Computed values

compound  symmetry  method  result
Fe2PaF11 (iron protactinium fluoride)  Ibam, orthorhombic  r2SCAN+U  ⟨V_Bader⟩(Fe) 7.4 Å^3; ⟨V_Bader⟩(Pa) 14.3 Å^3; ⟨V_Bader⟩(F) 13.5 Å^3
Sr2Pt4As2P  I-4m2, tetragonal  DFT-r2SCAN  reflectance at 450 nm 40 %; reflectance at 550 nm 40 %; reflectance at 633 nm 48 %; reflectance at 650 nm 49 %
Eu7Cl2F12  P-6, hexagonal  DFT-r2SCAN  stiffness matrix element C11 119 GPa; stiffness matrix element C12 56.9 GPa; stiffness matrix element C13 48.7 GPa; stiffness matrix element C33 109 GPa; stiffness matrix element C44 32.0 GPa
intermetallic SrCuZn2Al  Imm2, orthorhombic  DFT-r2SCAN  real part ε1 of the complex permittivity for 633 nm light -15; imaginary part of the dielectric function at 633 nm 14
La5Ge3F  I4/mcm, tetragonal  DFT-r2SCAN  magnetization M 0.20 μ_B/atom
Hf2Mo3Si (hafnium molybdenum silicide)  P63/mmc, hexagonal  DFT-r2SCAN  hafnium 5d occupation number per atom 2.9; occupied Hf 5d band center relative to the Fermi level -1.84 eV; molybdenum 4d occupation number per atom 5.3; occupied Mo 4d band center relative to the Fermi level -2.30 eV; silicon 3p occupation number per atom 2.9; occupied Si 3p band center relative to the Fermi level -3.64 eV
intermetallic Ti3Mn2Ag  P4/mmm, tetragonal  DFT-r2SCAN  bulk modulus K 151 GPa
LaPd6Sb3 (lanthanum palladium antimonide)  P1, triclinic  DFT-r2SCAN  lanthanum electric field gradient (Vzz) 5.54 ×10²¹ V/m²; EFG asymmetry parameter η at the La site 0.85; La quadrupolar coupling magnitude 27.6 MHz; highest nuclear quadrupole resonance frequency of lanthanum 5.45 MHz